Simulation summary

Ba2Mg2As2O (space group #12) by r2SCAN meta-GGA → Ba 5p orbital occupancy per atom 6.0, centre of gravity of the occupied Ba 5p states with respect to the top of the valence band -13.04 eV, As 4s orbital occupancy per atom 1.8, centre of gravity of the occupied As 4s states with respect to the top of the valence band -9.38 eV, As 4p orbital occupancy per atom 4.9, centre of gravity of the occupied As 4p states with respect to the top of the valence band -1.25 eV
intermetallic Mg2Co3Cu (space group #166) by r2SCAN meta-GGA → absorptive part of the interband relative permittivity at 0.5 eV 48, absorptive part of the interband relative permittivity at 0.75 eV 36, absorptive part of the interband relative permittivity at 1 eV 28, absorptive part of the interband relative permittivity at 1.25 eV 21, absorptive part of the interband relative permittivity at 1.5 eV 17, absorptive part of the interband relative permittivity at 2 eV 15
La2Pd4Ge3Si (space group P-4m2) by r2SCAN meta-GGA → real part of the relative permittivity at 633 nm -3.6, optical dielectric constant (imaginary part, 633 nm) 11
Tl2Y2ZrSe6 (thallium yttrium zirconium selenide) (space group #12) by r2SCAN+rVV10 → Tl 6s orbital occupancy per atom 1.9, centre of gravity of the occupied Tl 6s states with respect to the top of the valence band -4.68 eV, Tl 6p orbital occupancy per atom 0.9, Y 4d orbital occupancy per atom 1.8, Zr 4d orbital occupancy per atom 2.6, Se 4p orbital occupancy per atom 4.6